DFT results

We ran r²SCAN+rVV10 on magnesium- and tantalum-codoped wurtzite AlN, with 25% and 12.5% of cation sites occupied, respectively ((0001) film at -1% biaxial strain, one quasi-random Al30Mg12Ta6N48 cell) (remark: not checked against measurements) and found that its unit-cell dimension a is 3.185 Å and its unit-cell parameter c is 5.097 Å. We ran transition-state theory on optB88-vdW//r²SCAN+rVV10 on diethylzinc adsorbed on a full inhibitor layer of (dimethylamino)trimethylsilane (bound by SiMe3(NMe2) → SiC5H14N* + ½ H2; 2.0 per nm²) on clean Mo(110) (1.54 nm² cell, gas at 10 Pa) (remark: not checked against measurements; the adsorbed precursor has a lower state, perhaps behind a barrier; the inhibitors move aside, over an unknown barrier; with estimated vibrations) and found that its log10 of the equilibrium fractional coverage by the intact molecule at 250 °C, ignoring reactions is -4.1. We ran r²SCAN+rVV10 with PBEsol's Born charges and ε∞ on anatase TiO2:N,H (1 N replacing O, 1 interstitial H, 8-formula-unit cell) (lowest arrangement found, stress-free, space group Cm, the ideal anatase cell's axes a ≤ b, single domain at 0 K and fixed strain) (remark: this method missed its lab check) and found that its orientationally averaged static dielectric constant is 47.3, its static relative permittivity along the a axis is 53.1, its static dielectric constant along b is 61.2 and its static permittivity parallel to the c axis is 27.7. We ran HSE06 (partly with r²SCAN force constants) + T-matrix and Boltzmann transport on Ge on Zn's site in wurtzite ZnO (P63mc) (charge +2, no free-carrier scattering, 1e20 defects/cm³) (remark: the same calculation in r2SCAN missed its lab check on dopants that give free carriers; the defect's scattering is probably a little low) and found that its mean defect-induced phonon scattering rate at 1.5 THz is 0.99 ns⁻¹, its mean defect-induced phonon scattering rate at 2 THz is 3.4 ns⁻¹, its mean defect-induced phonon scattering rate at 3 THz is 44 ns⁻¹ and its mean defect-induced phonon scattering rate at 4 THz is 58 ns⁻¹.